Simulation summary

Co [Fm-3m], free-standing 0.59 nm diameter [100] nanowire, 9 atoms per repeat, in a competing spin state with moments of up to 2.17 μB that sum to 18.29 μB
functional: r²SCAN on rescaled PBEsol geometries
relative energy per 9-atom cell (above its spin state with moments of up to 2.14 μB that sum to 18.02 μB): 0.417 eV